{"compound": "Y₂SiAlC", "space_group": "P4/mmm", "method": "PET-OMat-S (machine-learned potential)", "E_form [eV atom⁻¹]": -0.44}
{"compound": "Sc4AsSbPBi", "space_group": "P2/m", "method": "LDA", "remark": "doubtful: it includes the strain energy of another functional's geometry", "E_form [eV atom⁻¹]": -1.08}
{"compound": "ScPtPdZn", "space_group": "I-4m2", "method": "GGA-PBEsol", "E_form [eV atom⁻¹]": -0.90}
{"compound": "Mn₂FeSi", "space_group": "Pmmm", "method": "GGA-PBEsol", "remark": "doubtful", "E_form [eV atom⁻¹]": -0.35}